Mo(NMe2)4 adsorbed on bare Co(0001), coverage 0.68 per nm², intact | r²SCAN+rVV10 (remark: this method missed its lab check) | adsorption energy (negative if bound) -2.94 eV
XeF2/(2×2)-O/Ir(111) with a quarter monolayer of fcc-site O, coverage 0.98 per nm², intact | rev-vdW-DF2 (remark: not checked against measurements; at best metastable, as a reacted form is lower in r2SCAN+rVV10) | adsorption energy (negative if bound) -0.32 eV
MgCp2 adsorbed on α-cristobalite SiO2(101) with 4.9 Si-CH3 per nm², coverage 0.61 per nm², intact | r²SCAN+rVV10 (remark: not checked against measurements) | adsorption energy (negative if bound) -0.51 eV
adsorbed CH3NCH2 on Al-terminated RuAl(100) | RPBE//rev-vdW-DF2 (remark: the same calculation in rev-vdW-DF2 missed its lab check) | adsorption energy (negative if bound) -0.91 eV | formation energy (against CH4(g), NH3(g) and H2(g)) 2.41 eV